Computed values

Task: estimate the SevenNet-l3i5 (machine-learned potential) result for ordered PbZr₀.₅Ti₀.₅O₃ (Pmm2, no. 25) (starting from the Pm structure).
Answer: E_form -2.37 eV atom⁻¹

Task: estimate the PET-OMat-S (machine-learned potential) result for BIn₄P₃Sb₂ (R3m, no. 160).
Answer: E_form 0.20 eV atom⁻¹

Q: What does PBE give for EuNaTl₂ (P4/mmm, no. 123)?
A: The E_form is -0.26 eV atom⁻¹.

Q: What does SevenNet-0 (machine-learned potential) give for GaAlB2N4 (P3m1)?
A: The E_form is -0.75 eV atom⁻¹.

Q: What does SevenNet-0 (machine-learned potential) give for C₄Si₃Ti (P3m1, no. 156)?
A: The E_form is -0.28 eV atom⁻¹.

Q: What does PET-OMat-S (machine-learned potential) give for AuGe₂IrZn₂ (R3m, no. 160)?
A: The E_form is -0.16 eV atom⁻¹.

Task: estimate the PBEsol result for palladium(II) selenide (PdSe) (P4₂/m, no. 84) (remark: doubtful: it includes the strain energy of another functional's geometry).
Answer: E_form -0.30 eV atom⁻¹

Task: estimate the PBE result for MnSiW₂ (Fm3̄m, no. 225) (remark: not the ground state; doubtful: it includes the strain energy of another functional's geometry).
Answer: E_form 0.10 eV atom⁻¹

Task: estimate the PBEsol result for CoIr₂Si₆ (P3̄m1, no. 164).
Answer: E_form -0.55 eV atom⁻¹

Q: What does PET-OMat-S (machine-learned potential) give for BeLa₂Sb₂Se (P6̄m2, no. 187)?
A: The E_form is -0.67 eV atom⁻¹.

Q: What does PBEsol give for Ti4FeIr2Ni (R-3m)?
A: The E_form is -0.65 eV atom⁻¹.

Q: What does SevenNet-0 (machine-learned potential) give for BaNi4PbSi2 (P-6m2)?
A: The E_form is -0.30 eV atom⁻¹.

Task: estimate the r²SCAN result for Hf₂N₃Ta (Cm, no. 8).
Answer: E_form -1.49 eV atom⁻¹

Q: What does r2SCAN+rVV10 give for AgK₅Te₃ (P6̄2m, no. 189)?
A: The E_form is -0.92 eV atom⁻¹.

Q: What does LDA give for beta-AlGaO₃?
A: The E_form is -2.86 eV atom⁻¹.

Task: estimate the PBE result for O₆Pb₂SnZr (Cm, no. 8) (remark: doubtful: it includes the strain energy of another functional's geometry).
Answer: E_form -1.86 eV atom⁻¹